| crystal | method | remark | result |
|---|---|---|---|
| single aluminum atom on the (111) face of gold | r²SCAN+rVV10 | - | distance to the nearest Au atom (at its lowest site) 2.47 Å; height above the clean surface's outermost atom (at its lowest site) 1.73 Å; Bader charge (at its lowest site) 1.32 e; magnitude of its Hirshfeld spin moment (at its lowest site) 0.00 μB; energy in the hcp hollow less that in the fcc hollow 0.018 eV |
| a single Ru adatom on two layers of pseudomorphic Au on Ru(0001) | r²SCAN+rVV10 | the added element's arrangement is assumed | distance to the nearest Au atom (at the easiest hop's saddle) 2.67 Å; height above the clean surface's outermost atom (at the easiest hop's saddle) 2.01 Å; Bader charge (at the easiest hop's saddle) 0.47 e; magnitude of its Hirshfeld spin moment (at the easiest hop's saddle) 2.79 μB |